Calculated properties

## Be5NiTe6 (No. 131), temperature: 300
r2SCAN meta-GGA results
maximum directional lattice thermal conductivity at 300 K from the Boltzmann transport equation with r2SCAN: 32.24 W/(m·K)
directionally averaged lattice thermal conductivity κ_l at 300 K for a monoisotopic composition (Peierls–Boltzmann equation, r2SCAN): 30.87 W/(m·K)
four-phonon contribution to the total scattering rate of heat-carrying phonons at 300 K (BTE, r2SCAN): 8.1 %
mean free path above which phonons carry half of the heat at 300 K (Boltzmann transport, r²SCAN): 88.0 nm
lattice thermal conductivity along the a axis at 300 K from the Boltzmann transport equation with r2SCAN: 32.24 W/(m·K)
component of the lattice thermal conductivity tensor along b at 300 K (DFT-r2SCAN, BTE): 32.24 W/(m·K)